a-InGaZnO4 at a low density of 5.53 g/cm³, Zn atom (bonded to 4 O at 1.91 to 2.03 Å) (the higher in coupling of 2 such), defect-free, quenched sample 1; LAK on r2SCAN geometries (remark: such values missed their lab check; a learned potential made the glass); nuclear quadrupole coupling constant C_Q of ⁶⁷Zn -14.1 MHz